Simulation summary

1. H-covered Si(001)-2×1, reaction GeH3SiH3(g) + H* → SiH3* + GeH4(g) (exchange with a surface group; the two bonds swap partners) at a surface Ge atom next to Ge, 2.36 nm² cell: transition-state theory on HSE06-D3(BJ)//r2SCAN+rVV10 (remark: not checked against measurements) log10 of the reaction rate per free site (s⁻¹) from the gas phase at 1 Torr and 400 °C -10.7, log10 of the reaction rate per free site (s⁻¹) from the gas phase at 1 Torr and 600 °C -7.5, log10 of the reaction rate per free site (s⁻¹) from the gas phase at 1 Torr and 800 °C -5.5, log10 of the reaction rate per free site (s⁻¹) from the gas phase at 1 Torr and 1000 °C -4.1, base-10 log of the elementary-step rate constant, in s⁻¹, from the adsorbed initial state at 400 °C -3.2, base-10 log of the elementary-step rate constant, in s⁻¹, from the adsorbed initial state at 600 °C 0.6
2. Br-covered Si(001)-2×1, reaction H(g) + Br* → HBr(g) (abstraction by a radical) at a surface Si atom, 2.36 nm² cell: transition-state theory on HSE06-D3(BJ)//r2SCAN+rVV10 (remark: r2SCAN+rVV10 missed its lab check on barriers) log10 of the reaction rate per free site in s⁻¹ from the gas at 1 Torr and 400 °C 4.5, log10 of the reaction rate per free site in s⁻¹ from the gas at 1 Torr and 600 °C 4.9, log10 of the reaction rate per free site in s⁻¹ from the gas at 1 Torr and 800 °C 5.1, log10 of the reaction rate per free site in s⁻¹ from the gas at 1 Torr and 1000 °C 5.2